First-principles data

Within DFT (PBEsol), a neutral cadmium-on-zinc antisite in ordered Cd0.75Zn0.25S in No. 156 (32-atom supercell) is found to have an average nearest-neighbor outward relaxation at the defect site of 0.139 angstrom and a maximum atomic displacement in the host lattice of 0.156 angstrom.

A neutral missing bismuth atom in SnBiSbSe4 in No. 160 (28-atom supercell) was studied in rev-vdW-DF2, where its average nearest-neighbor outward relaxation at the defect site equals 0.056 angstrom and its maximum atomic displacement in the host lattice equals 0.209 angstrom.

Within r2SCAN meta-GGA, a neutral missing oxygen atom (next to 2 Mg and 4 Zn) in ordered Mg0.5Zn0.5O in No. 123 (32-atom supercell) is found to have an average nearest-neighbor outward relaxation at the defect site of -0.065 angstrom and a maximum atomic displacement in the host lattice of 0.146 angstrom.

A neutral niobium-on-hafnium antisite in HfNbCN in No. 123 (32-atom supercell) was studied in DFT (PBE), where its average nearest-neighbor outward relaxation at the defect site equals 0.011 angstrom and its maximum atomic displacement in the host lattice equals 0.029 angstrom.

Within DFT (PBEsol), a neutral tantalum-on-gallium antisite in Sr3Ga3Si2TaO14 in No. 150 (46-atom supercell) is found to have an average nearest-neighbor outward relaxation at the defect site of 0.061 angstrom and a maximum atomic displacement in the host lattice of 0.402 angstrom.

A neutral missing carbon atom (next to 6 Ti) in Ti3NbAl2C2 in No. 156 (32-atom supercell) was studied in DFT (PBEsol), where its average nearest-neighbor outward relaxation at the defect site equals 0.063 angstrom and its maximum atomic displacement in the host lattice equals 0.064 angstrom.

Within r2SCAN meta-GGA, a neutral missing carbon atom (next to 4 Si) in ordered Ge0.5SiSn0.5C in No. 156 (24-atom supercell) is found to have an average nearest-neighbor outward relaxation at the defect site of -0.251 angstrom and a maximum atomic displacement in the host lattice of 1.334 angstrom.

A neutral missing cobalt atom in PtCoO2 delafossite (28-atom supercell) was studied in DFT (PBEsol), where its average nearest-neighbor outward relaxation at the defect site equals 0.081 angstrom and its maximum atomic displacement in the host lattice equals 0.083 angstrom.

A neutral Ge vacancy (site 2 of 3) in Ge3Si11 in Cm (56-atom cell) was studied in r2SCAN meta-GGA, where its average nearest-neighbor outward relaxation at the defect site equals -0.301 angstrom and its maximum atomic displacement in the host lattice equals 0.439 angstrom.

Within r2SCAN meta-GGA, a neutral gallium-on-antimony antisite in GaAl2AsSb2 in No. 8 (30-atom supercell) is found to have an average nearest-neighbor outward relaxation at the defect site of -0.142 angstrom and a maximum atomic displacement in the host lattice of 0.244 angstrom.

A neutral As-on-Ga antisite in InGaAlAs3 in P3m1 (24-atom cell) was studied in DFT (PBE), where its average nearest-neighbor outward relaxation at the defect site equals 0.097 angstrom and its maximum atomic displacement in the host lattice equals 0.116 angstrom.

A neutral Zr vacancy in Ti3ZrO8 in Pmm2 (48-atom cell) was studied in DFT (PBEsol), where its average nearest-neighbor outward relaxation at the defect site equals 0.359 angstrom and its maximum atomic displacement in the host lattice equals 1.133 angstrom.

Within r2SCAN meta-GGA, a neutral Si vacancy in HfTiGe2Si2 in F222 (36-atom cell) is found to have an average nearest-neighbor outward relaxation at the defect site of -0.010 angstrom and a maximum atomic displacement in the host lattice of 0.087 angstrom.

A neutral hafnium-on-titanium antisite in ordered Hf0.5Ti0.5Si2 in No. 38 (30-atom supercell) was studied in DFT (PBE), where its average nearest-neighbor outward relaxation at the defect site equals 0.047 angstrom and its maximum atomic displacement in the host lattice equals 0.062 angstrom.

A neutral missing germanium atom (site 3 of 5) in ordered Si0.5Ge0.5 in No. 8 (30-atom supercell) was studied in DFT (PBEsol), where its average nearest-neighbor outward relaxation at the defect site equals -0.364 angstrom and its maximum atomic displacement in the host lattice equals 0.478 angstrom.

Within DFT (PBEsol), a neutral In vacancy in InAl3N4 in P3m1 (32-atom cell) is found to have an average nearest-neighbor outward relaxation at the defect site of 0.064 angstrom and a maximum atomic displacement in the host lattice of 0.193 angstrom.

Within r2SCAN meta-GGA, a neutral missing rhenium atom in Re2C in No. 194 (24-atom supercell) is found to have an average nearest-neighbor outward relaxation at the defect site of 0.018 angstrom and a maximum atomic displacement in the host lattice of 0.116 angstrom.

Within rev-vdW-DF2, a neutral tellurium-on-niobium antisite in NbWSe2Te2 in No. 156 (24-atom supercell) is found to have an average nearest-neighbor outward relaxation at the defect site of 0.236 angstrom and a maximum atomic displacement in the host lattice of 0.494 angstrom.

A neutral sulfur-on-tin antisite (next to 1 S and 5 Se) in ordered SnSe1.25S0.75 in No. 8 (24-atom supercell) was studied in r2SCAN meta-GGA, where its average nearest-neighbor outward relaxation at the defect site equals -0.051 angstrom and its maximum atomic displacement in the host lattice equals 0.164 angstrom.

Within DFT (PBE), a neutral bismuth-on-silver antisite in BiAgSeTe in No. 160 (28-atom supercell) is found to have an average nearest-neighbor outward relaxation at the defect site of 0.099 angstrom and a maximum atomic displacement in the host lattice of 0.132 angstrom.

Within DFT (PBE), a neutral germanium-on-tin antisite (next to 2 Ge and 2 Si) in ordered Sn0.1875Si0.1875Ge0.625 in No. 44 (32-atom supercell) is found to have an average nearest-neighbor outward relaxation at the defect site of -0.113 angstrom and a maximum atomic displacement in the host lattice of 0.118 angstrom.

Within PBE+D3(BJ), a neutral missing selenium atom (site 2 of 4) in ordered Hf0.75Zr0.25Se2 in No. 164 (36-atom supercell) is found to have an average nearest-neighbor outward relaxation at the defect site of 0.315 angstrom and a maximum atomic displacement in the host lattice of 0.339 angstrom.

A neutral missing magnesium atom in ordered Mg0.5Hg0.5I2 in No. 11 (24-atom supercell) was studied in PBE+D3(BJ), where its average nearest-neighbor outward relaxation at the defect site equals -0.265 angstrom and its maximum atomic displacement in the host lattice equals 1.681 angstrom.

Within r2SCAN meta-GGA, a neutral aluminum-on-phosphorus antisite (site 1 of 4) in ordered In0.8Al0.2As0.2P0.8 in No. 8 (30-atom supercell) is found to have an average nearest-neighbor outward relaxation at the defect site of 0.113 angstrom and a maximum atomic displacement in the host lattice of 0.150 angstrom.

Within DFT (PBEsol), a neutral missing copper atom (site 4 of 4) in AgCu7O4 in No. 12 (36-atom supercell) is found to have an average nearest-neighbor outward relaxation at the defect site of -0.113 angstrom and a maximum atomic displacement in the host lattice of 0.146 angstrom.

Within DFT (PBEsol), a neutral missing magnesium atom (next to 2 As and 10 Mg) in Mg6SnAs in No. 38 (32-atom supercell) is found to have an average nearest-neighbor outward relaxation at the defect site of -0.193 angstrom and a maximum atomic displacement in the host lattice of 1.286 angstrom.

Within DFT (PBE), a neutral missing sulfur atom (next to 3 Cd and 1 Zn) in ordered Cd0.5Zn0.5S in No. 156 (36-atom supercell) is found to have an average nearest-neighbor outward relaxation at the defect site of -0.266 angstrom and a maximum atomic displacement in the host lattice of 0.578 angstrom.

A neutral missing antimony atom in ordered InSb0.75As0.25 in No. 215 (32-atom supercell) was studied in DFT (PBE), where its average nearest-neighbor outward relaxation at the defect site equals -0.087 angstrom and its maximum atomic displacement in the host lattice equals 0.690 angstrom.

Within DFT (PBE), a neutral silicon-on-titanium antisite (site 2 of 2) in ordered TiSi0.5Ge0.5 in No. 47 (32-atom supercell) is found to have an average nearest-neighbor outward relaxation at the defect site of 0.013 angstrom and a maximum atomic displacement in the host lattice of 0.201 angstrom.

A neutral missing selenium atom in yttrium monoselenide in No. 139 (-2% biaxial strain in the (001) plane, 32-atom supercell) was studied in DFT (PBEsol), where its average nearest-neighbor outward relaxation at the defect site equals -0.043 angstrom and its maximum atomic displacement in the host lattice equals 0.066 angstrom.

Within DFT (PBE), a neutral missing indium atom in CuInSn2O6 in No. 146 (40-atom supercell) is found to have an average nearest-neighbor outward relaxation at the defect site of 0.125 angstrom and a maximum atomic displacement in the host lattice of 1.170 angstrom.

Within r2SCAN meta-GGA, a neutral Zr vacancy (site 1 of 4) in HfZr7N8 in C2/m (32-atom cell) is found to have an average nearest-neighbor outward relaxation at the defect site of 0.096 angstrom and a maximum atomic displacement in the host lattice of 0.142 angstrom.